Computed values

SiC in P6_3mc, interstitial carbon at the basal 30° Shockley partial with an silicon core, 4H polytype, Burgers vector 1/3⟨1-100⟩, line along ⟨11-20⟩, glide plane (0001), core structure: glide set, with its core atoms paired along the line, one defect per 12.3 Å of line
functional: HSE06 on r2SCAN geometries
remark: not checked against measurements
most stable charge state at the dislocation core with the Fermi level at mid-gap: 1 e
most stable charge state in the bulk with the Fermi level at mid-gap: 0.00 e
(+2/+1) transition level above the bulk valence band maximum for the defect at the dislocation core: 1.00 eV
(+1/0) transition level above the bulk valence band maximum for the defect at the dislocation core: 1.60 eV
(0/-1) transition level above the bulk valence band maximum for the defect at the dislocation core: 2.19 eV
+2/+1 charge-state transition energy in the bulk crystal, away from the dislocation, referenced to the bulk valence band edge: 0.99 eV

SiH3OC(CH3)(CHC(CH3)(O)) on the Si-terminated PtSi(011) surface (b < a < c)
functional: optB88-vdW//rev-vdW-DF2
remark: the same calculation in rev-vdW-DF2 missed its lab check on binding energies; a lower, chelated state may have been missed
harmonic-oscillator adsorption free energy at 10 Pa, 200 °C: -1.16 eV
harmonic-oscillator adsorption free energy at 10 Pa, 300 °C: -0.86 eV
harmonic-oscillator adsorption free energy at 10 Pa, 400 °C: -0.56 eV

splitting of the Si–Si bond of the SiGe model cluster SiH2(OH)-Si(SiH3)(GeH3)2 on reaction with the F⁻ anion under aqueous conditions, 3 extra explicit H2O, [etchant] = 1 M, associative pathway
functional: LC-ωPBE-D3(BJ)/SMD//B3LYP-D4
remark: this method missed its lab check
free energy of activation ΔG_act (25 °C, max. rise from reactants or any prior minimum): 72.8 kJ mol⁻¹
log10 of the reaction rate per bond in 1/s from the Eyring equation at 25 °C with 1 M etchant: 0.0

amorphous ternary oxide containing gallium and zinc in a mole ratio of 2 to 1, Ga atom (neighbours O at 1.83, 1.85, 1.87 and 1.88 Å; nearest metal Ga at 3.03 Å; 4.53 Å from the defect) at an O vacancy (charge +1; the missing O was bonded to 2 Ga and 1 Zn; nearest metals Ga at 1.7 Å, Ga at 1.8 Å, Zn at 2.2 Å, Zn at 3.0 Å and Ga at 3.0 Å)
functional: LAK on r2SCAN geometries
remark: a learned potential made the glass; this form is never the stable one in HSE06
atomic s spin population ρs in the PAW sphere: 0.003 electrons
p component of the local spin magnetization in the PAW sphere: 0.003 electrons
d-orbital spin population in the atom's PAW sphere: 0.001 electrons

monoclinic HfO2 in P2_1/c, Ti_Hf, charge +1, spin 1/2, about C1 symmetry, nucleus: Ti with 7 O at 1.88 to 2.24 Å, part of the defect, 2.07 Å from the atom with the most spin
functional: DD-PBE0 on HSE06 geometries
remark: not checked against measurements
⁴⁷Ti QCC: 11.4 MHz

a-Al2O3 with a surface OH coverage of 7.2 per nm², reaction [C2H5O]* + MoOCl4 → Cl* + [C2H5O]MoOCl3 at a full inhibitor layer of ethanol (bound by EtOH + OH* → C2H5O* + H2O; 5.4 per nm²), less one molecule per cell,, A = 1.11 nm², P = 10 Pa
functional: transition-state theory on r2SCAN+rVV10
remark: not checked against measurements; an unconfirmed saddle; in the adsorbed product the ligand only bridges to the surface; one patch of a glass that a learned potential made; the slab has a lower form; with estimated vibrations
log kb (base 10, backward reaction, s⁻¹) at 400 °C: 10.9

NaCl-type AlN with Yb substituting 16.7% of the cations, zero stress, one Al40Yb8N48 special quasirandom structure (SQS)
functional: r2SCAN+rVV10
Al effective coordination number: 5.7
average bond distance of Al to its bonded neighbors: 2.055 angstrom
Yb effective coordination number: 5.9
average bond distance of Yb to its bonded neighbors: 2.225 angstrom
N effective coordination number: 5.6
average bond distance of N to its bonded neighbors: 2.075 angstrom

bixbyite In2O3 in Ia-3, vacancy of In, charge -2, spin 1/2, on the In site with 6 O at a mean 2.19 Å, about C1 symmetry, nucleus: O with 3 In at 2.20 to 2.28 Å, with the most spin
functional: HSE
remark: this charge is never the stable one
integrated p spin density inside the atomic PAW sphere: 0.687 electrons

nitrogen-doped polar orthorhombic Hf0.5Zr0.5O2 (space group Pca2_1), N on 3.12% of anion sites, compensating V_O on 1.56% of O sites, biaxially strained (+2%) (001) film, one Hf16Zr16O61N2 special quasi-random supercell, monodomain state, direction 1 the long axis and direction 3 the polar axis, with P measured from fluorite
functional: r2SCAN+rVV10
clamped-ion piezoelectric constant e33: 0.56 C m⁻²
internal-strain term of e33: -2.33 C m⁻²
clamped-ion component C33 of the elastic tensor: 421 GPa

Al0.75Sc0.25N (wurtzite), La content 12.5% of cation sites, stress-free, single Al30Sc12La6N48 special quasirandom structure, lowest-barrier path found without constraints for polarization reversal in 48 formula units
functional: r2SCAN+rVV10
average volume per cation in the transition-state structure: 25.05 Å³
ratio of lattice constants c/a at the transition state: 1.534
theoretical band gap Eg (at the transition state): 2.8 eV

OH-terminated amorphous SiO2 (4.1 OH/nm²), reaction O-H* + SiMe3(OMe) → O-SiMe2(OMe)* + CH4 (first ligand exchange), 1.45 nm² surface cell
functional: ωB97M-V//r2SCAN+rVV10
remark: not checked against measurements; one patch of a glass that a learned potential made; the reference surface relaxed to a lower form
pre-reaction adsorption energy, negative when bound: -1.05 eV
energy of reaction between isolated reactants and isolated products: -1.65 eV
reaction energy at the most stable site found, from separated reactants to separated products: -2.07 eV
energy of reaction from isolated reactants to adsorbed products, before any product desorbs: -1.93 eV
ΔE_des of the gaseous product: 0.28 eV

C at the Σ9 (221)[1-10] symmetric tilt grain boundary in fcc Ir, solute in interstitial positions, 1.13 per nm² of boundary area
functional: r2SCAN + Landauer transport
remark: this method missed its lab check on pure metals' clean boundaries; may not be converged
additional specific resistance due to the solute: 0.035 fΩ m²
RA: 0.670 fΩ m²
average probability of electron reflection: 56.7 %
areal Landauer conductance: 0.8470 ×10¹⁵ S/m²